formula & symmetry & system & method & remark & result \\
\hline
fcc cobalt(001) & - & 14.1 Å film & PBEsol & - & density of states at the Fermi level 1.220 states/eV per atom; spin polarization ratio near the Fermi energy -75.11 %; highest spin magnetic moment among all atomic sites 1.881 μ_B \\
ordered Ga$_{0.125}$Al$_{0.875}$(11$\bar{2}$0) & R$\bar{3}$m & 6.9 Å film & LDA & doubtful & density of states at the Fermi level 0.292 states/eV per atom \\